(110)-oriented AgCuHgGeTe$_4$ surface (I$\bar{4}$, #82) / r2SCAN / r2SCAN energy change on adsorption of H$_2$ without dissociation: -0.11 eV
Sc$_2$S$_5$O$_{13}$ (P$\bar{1}$, #2) / r²SCAN+rVV10 / formation enthalpy: -1.82 eV/atom
HgAs2 (P-3m1) / r²SCAN+D4 / shear modulus G: 11 GPa / elastic modulus: 29 GPa
(100)-oriented AgSn$_2$Se$_3$ surface (C2/m, #12) / r²SCAN+rVV10 / work function: 4.99 eV
(203)-oriented Ga$_8$TaNb$_7$O$_{32}$ surface (Cm, #8) / r2SCAN / specific surface energy: 0.81 J m⁻²
CoCu47Sn16 (Cm) / r2SCAN / formation enthalpy: 0.04 eV/atom
ZnNiGeO$_4$ (P4$_1$22, #91) / HSE06 / computed minimum direct band gap: 3.75 eV / density: 6.06 g/cm³ / ΔE vs. competing phases: -20 meV per atom
Ag24Sb7NS32 (Cm), (010) surface / r2SCAN / specific surface energy: 0.39 J m⁻²
ordered Cd$_{0.2}$Zn$_{0.8}$O (I$\bar{4}$, #82) / HSE06+D3 / net spin moment: 0.00 μ_B/atom
Zn$_{16}$VW$_7$O$_{32}$ (C2, #5) / r²SCAN+U / net spin moment: 0.00 μ_B/atom
Zn$_8$HfTi$_7$N$_{16}$ (P1, #1) / r²SCANh / computed band gap: 3.47 eV
In$_5$Bi$_2$Sb (Fmmm, #69), no spin / r²SCAN+rVV10 / average volume per atom: 27.9 Å³ per atom
BeZnGe2As4 (I-4), (100) surface / r2SCAN / r2SCAN energy change on adsorption of CO$_2$ without dissociation: -0.25 eV
(110)-oriented Sr$_3$Zr$_2$O$_7$ surface (I4/mmm, #139) / r2SCAN / specific surface energy: 1.03 J m⁻²
Th$_6$MnHg$_2$ (P$\bar{6}$2m, #189) / r2SCAN / net spin moment: 0.16 μ_B/atom
Hf$_4$Co$_2$In$_5$ (P2/m, #10) / r2SCAN / average volume per atom: 19.8 Å³ per atom